Computed values

r²SCAN molecular dynamics run on InGaZnO4, recoiling O atom, layered, Ga/Zn-ordered structure, axes b < a < c, bonded to 2 Ga and 2 Zn, 182-atom cell at 0 K, kicked along [0.39 -1 -0.17], 62° from pointing at a bonded neighbour, on a line that passes 0.5 Å from the O atom 4.2 Å ahead (remark: may be off, as a trajectory didn't conserve energy well) finished: highest kinetic energy reached by any atom except the primary knock-on atom after a recoil of 14.3 eV = 0.9 eV